* beta-gallium(III) oxide (C2/m, monoclinic), aluminum atom occupying a gallium lattice site, q = 0, 6-coordinate Ga site, point group Cs: PBEsol at r2SCAN's lattice mean Al–O distance (defect Al to 4 O neighbours) 1.906 Å